DFT results

Calculations on a perfect crystal of bcc Mo (pulled normal to (112) at 0 K with the lateral lattice held and no shear, in its smallest cell, which allows no slip, tension positive) with PBEsol yield a normal stress (at 0% strain) of -0.2 GPa, a normal stress (at 3% strain) of 11.7 GPa, a normal stress (at 6% strain) of 21.0 GPa, a normal stress (at 9% strain) of 27.9 GPa, a normal stress (at 12% strain) of 33.3 GPa and a normal stress (at 15% strain) of 37.2 GPa. With RPBE, we obtain for the Σ11 (113)[1-10] symmetric tilt grain boundary in fcc Cu (uniaxial strain along the GB normal at 0 K with no lateral strain, 22-site bicrystal supercell, shortest dimension 2.5 Å, 12 Å between GBs, E_cut = 450 eV, zero strain at the clean bicrystal length, positive in tension) a normal stress (at 0% strain) of -0.5 GPa, a normal stress (at 3% strain) of 4.1 GPa, a normal stress (at 6% strain) of 7.8 GPa, a normal stress (at 9% strain) of 11.0 GPa, a normal stress (at 12% strain) of 13.4 GPa and a normal stress (at 15% strain) of 15.1 GPa. Calculations on the Σ3 (111)[1-10] symmetric tilt grain boundary in bcc W (uniaxial strain along the GB normal at 0 K with no lateral strain, 30-site bicrystal supercell, shortest dimension 4.5 Å, 14 Å between GBs, E_cut = 450 eV, zero strain at the clean bicrystal length, positive in tension) with RPBE yield a normal stress (at 0% strain) of -0.2 GPa, a normal stress (at 3% strain) of 10.2 GPa, a normal stress (at 6% strain) of 19.1 GPa, a normal stress (at 9% strain) of 26.4 GPa, a normal stress (at 12% strain) of 31.7 GPa and a normal stress (at 15% strain) of 35.6 GPa.